First-principles data

monoclinic Mn<sub>2</sub>Ag<sub>2</sub>AsS<sub>6</sub> (C2/m), spins alternating (100) planes by HSE06 hybrid DFT (remark: doubtful: the run may have ended in a false, metastable or unconverged electronic or spin state) => maximum site-projected spin moment 2.464 μ_B
trigonal Fe<sub>2</sub>Ni<sub>7</sub> (P-31m) by EAM (force field) => wavenumber of the lowest-lying optical phonon at the Brillouin zone centre (negative if imaginary) 112.2 cm⁻¹
33R-SiC (R3m), +2.4% biaxial strain in the (10-10) plane, other dimensions held by r2SCAN meta-GGA => harmonic average of the effective mass of holes over crystal directions 0.630 m0, E<sub>strain</sub> 21.03 meV atom⁻¹, average of the two in-plane principal stresses (tension taken as positive) 13.05 GPa [measured: unstrained SiC (4H, P63mc): hole mass 1 m_e (300 K)]
tetragonal Pb<sub>4</sub>CdS<sub>5</sub> (I4) by r2SCAN meta-GGA => cell volume per atom 25.5 Å³ per atom
orthorhombic Cu<sub>3</sub>InSn<sub>3</sub>Bi (Pmm2), at 3 GPa by r2SCAN meta-GGA (remark: doubtful: the k-mesh, or the interpolation on it, may be too coarse) => mean density of states in a window of roughly ±0.2 eV centred on E<sub>F</sub> 0.329 states/eV per atom
orthorhombic SrCuInS<sub>3</sub> (Cmcm) by MACE-MPA-0+D3(BJ) (machine-learned potential) => cell volume per atom 20.2 Å³ per atom
rhombohedral Na<sub>3</sub>ScCl<sub>6</sub> (R3) by PET-OMat-S (machine-learned potential) => E<sub>f</sub> -2.11 eV per atom
C2HCl5 (Pnma), at 1.5 GPa by rVV10 => harmonic average of the effective mass of holes over crystal directions 2.491 m0
trigonal Ce<sub>2</sub>CN<sub>2</sub>O<sub>2</sub> (P-3m1) by HSE06 hybrid DFT (remark: doubtful) => calculated band gap E<sub>g</sub> 2.31 eV
Rh3Co2 (Cmmm) by PBEsol+SOC => mean density of states in a window of roughly ±0.2 eV centred on E<sub>F</sub> 1.332 states/eV per atom, maximum site-projected spin moment 1.710 μ_B, maximum absolute site-resolved orbital moment m<sub>orb</sub> 0.074 μ_B
cubic NbRu<sub>2</sub>In (Fm-3m) by vdW-DF-cx => cell volume per atom 15.9 Å³ per atom
monoclinic FeSbO<sub>4</sub> (C2) by DFT (PBEsol) (remark: doubtful) => harmonic average of the effective mass of holes over crystal directions 2.636 m0
cubic PbHg<sub>3</sub>S<sub>4</sub> (P-43m) by MACE-MPA-0 (machine-learned potential) => cell volume per atom 29.3 Å³ per atom
monoclinic InNbO<sub>4</sub> (P2/c), +2% biaxial strain in the (001) plane, other dimensions held by HSE06 hybrid DFT (remark: doubtful: two programs disagree under PBEsol) => E<sub>strain</sub> 10.72 meV atom⁻¹
rhombohedral As<sub>2</sub>Te<sub>3</sub>, +2.4% uniaxial strain along [0001], other dimensions held by HSE06+D3 => calculated lowest direct band-gap energy E<sub>dir</sub> 0.557 eV [measured: unstrained As2Te3 (C2/m): band gap 1.0 eV (298 K)]
C2N2Te3 (Pnma), +3.6% biaxial strain in the (100) plane by rVV10 => average electron effective mass 0.60 m0
cubic HfCu<sub>4</sub>Zn (F-43m) by r2SCAN meta-GGA => lattice parameter a 6.845 Å, density 10.32 g/cm³, mean nearest-neighbour distance 2.554 Å, minimum first-shell distance around Hf 2.838 Å, longest Hf bond length in the first coordination shell 2.964 Å
delafossite ScCuO<sub>2</sub> (R-3m), +4.5% biaxial strain in the (11-20) plane, other dimensions held by DFT (PBEsol) (remark: doubtful) => harmonic average of the effective mass of holes over crystal directions 1.048 m0
Lu3AlO6 (Cmc21) by r2SCAN meta-GGA (remark: doubtful) => harmonic average of the effective mass of holes over crystal directions 1.941 m0
tetragonal Li<sub>3</sub>Mg (I4/mmm) by DFT (PBEsol) => mean density of states in a window of roughly ±0.2 eV centred on E<sub>F</sub> 0.454 states/eV per atom, avg. Fermi velocity v<sub>F</sub> 8.288 10⁵ m/s
monoclinic CaC<sub>2</sub>N<sub>2</sub>S<sub>2</sub> (C2/c) by HSE06 hybrid DFT => calculated lowest direct band-gap energy E<sub>dir</sub> 4.823 eV
monoclinic Hf<sub>5</sub>TeS<sub>3</sub> (Cm) by r2SCAN meta-GGA => cell volume per atom 20.5 Å³ per atom
hexagonal InB<sub>2</sub>N<sub>3</sub> (P6<sub>3</sub>/m), at 3 GPa by DFT-LDA => average electron effective mass 0.25 m0
tetragonal XeF<sub>4</sub> (I4/m), at 2 GPa by PET-OMAD-S+D3(BJ) (machine-learned potential) (remark: without LO-TO splitting) => top zone-centre optical mode 524 cm⁻¹